We ran r2SCAN+U on MoO6V2 [P21/c] and found that its total magnetic moment per atom is 0.44 Bohr magnetons per atom.